Simulation summary

According to hybrid DFT (HSE06), a neutral P vacancy defect (site 6 of 6) in In3AlNP3 (Cm, No. 8) (48-atom cell, μi = μi(pure element)) (remark: doubtful: it includes the strain energy of another functional's geometry) has an E_form of 2.10 eV.
According to N12, a neutral O vacancy in MgH6Cu3O6Cl2 (P-3m1) (36-atom cell, from the pure elements) (remark: doubtful: it includes the strain energy of another functional's geometry) has an E_form of 2.96 eV.
At the r2SCAN-L level, neutral interstitial vanadium in VF3 (vanadium(III) fluoride) (Pm-3m, No. 221) (32-atom supercell, F-rich conditions) (remark: doubtful: it includes the strain energy of another functional's geometry) shows an E_form of 14.19 eV.
According to DFT (PBEsol), a neutral In vacancy defect in Ta4InC2As (P-6m2, No. 187) (32-atom cell, μi = μi(pure element)) has an E_form of 2.26 eV.
At the DFT (r2SCAN) level, a neutral Ta vacancy defect (11-fold site) in Ta5Al3 (Fmmm, No. 69) (32-atom supercell, Al-rich conditions) shows an E_form of 2.76 eV.
At the vdW-DF-cx level, a neutral Ru antisite on the Rh site (site 2 of 2) in Ru2Rh3CoAl6 (I4/mmm, No. 139) (24-atom cell, μi = μi(pure element)) (remark: doubtful: it includes the strain energy of another functional's geometry) shows an E_form of 0.85 eV.
According to DFT (r2SCAN), a neutral H interstitial in Hf2NbAl (Cmcm) (32-atom cell, from the pure elements) has an E_form of -0.13 eV.
According to PET-OMat-S (machine-learned potential), a neutral Sn vacancy defect (next to 3 Ge and 1 Sn) in Sn2Ge5 (P-1, No. 2) (28-atom supercell, Sn-rich conditions) has an E_form of 1.87 eV.
At the hybrid DFT (HSE06) level, neutral interstitial As in RbNaPtAs2 (C2/c, No. 15) (30-atom cell, μi = μi(pure element)) (remark: doubtful: it includes the strain energy of another functional's geometry) shows an E_form of 1.26 eV.
At the SevenNet-0 (machine-learned potential) level, neutral interstitial Na in NaCuClI (P3m1, No. 156) (36-atom cell, μi = μi(pure element)) shows an E_form of -1.06 eV.
According to rev-vdW-DF2, a neutral F interstitial in InGa5PAs5 (Pm, No. 6) (24-atom cell, μi = μi(pure element)) (remark: doubtful: it includes the strain energy of another functional's geometry) has an E_form of -1.83 eV.
According to rVV10, a neutral W vacancy defect (site 3 of 3) in W3VS7Se (P3m1, No. 156) (36-atom cell, μi = μi(pure element)) has an E_form of 4.64 eV.
According to DFT (PBEsol), a neutral Ag vacancy defect in Ag2Sn3Se8 (C2/m, No. 12) (26-atom cell, μi = μi(pure element)) has an E_form of 0.91 eV.
According to DFT (PBEsol), a neutral W vacancy (site 2 of 2) in TaNb3W2C3 (P3m1) (36-atom cell, from the pure elements) has an E_form of 3.93 eV.
According to DFT-LDA, neutral interstitial O in Ba2LaTaO6 (R-3, No. 148) (30-atom cell, μi = μi(pure element)) (remark: doubtful: it includes the strain energy of another functional's geometry) has an E_form of 0.01 eV.
At the PET-OMat-S (machine-learned potential) level, a neutral Be vacancy defect in BeCu2Cl4 (I-42m, No. 121) (35-atom cell, μi = μi(pure element)) shows an E_form of 2.69 eV.
At the revTPSS level, a neutral Cu vacancy defect (site 2 of 3) in eta2-AlCu (30-atom supercell, Al-rich conditions) (remark: doubtful: it includes the strain energy of another functional's geometry) shows an E_form of 0.62 eV.
At the r2SCAN+SOC level, a neutral Au vacancy (site 2 of 3) in Sr2Au4AgSn3 (P-4m2) (30-atom cell, from the pure elements) (remark: doubtful: it includes the strain energy of another functional's geometry) shows an E_form of 0.74 eV.
At the MACE-MPA-0 (machine-learned potential) level, a neutral Ti vacancy in Ti2WMoTe8 (P-6m2) (48-atom cell, from the pure elements) (remark: doubtful: it includes the strain energy of another functional's geometry) shows an E_form of 2.87 eV.
According to hybrid DFT (HSE06), a neutral In vacancy defect in La2Sc2In2O (I4/mmm, No. 139) (35-atom cell, μi = μi(pure element)) (remark: doubtful: it includes the strain energy of another functional's geometry) has an E_form of 3.21 eV.
According to DFT (PBEsol), a neutral Hf antisite on the Sc site in ScHf4In5 (P4/mmm, No. 123) (40-atom cell, μi = μi(pure element)) has an E_form of 0.67 eV.
At the r2SCAN+SOC level, a neutral Zn vacancy defect (site 2 of 3) in Zr4NbZn5 (P4/mmm, No. 123) (40-atom cell, μi = μi(pure element)) (remark: doubtful: it includes the strain energy of another functional's geometry) shows an E_form of 1.55 eV.
According to DFT (r2SCAN), a neutral Al vacancy defect in AlBN2 (P-4m2, No. 115) (32-atom cell, μi = μi(pure element)) has an E_form of 7.83 eV.
According to r2SCAN+rVV10, a neutral Co-on-Li antisite in Na2LiCoH6 (P-3m1) (60-atom cell, from the pure elements) has an E_form of 1.62 eV.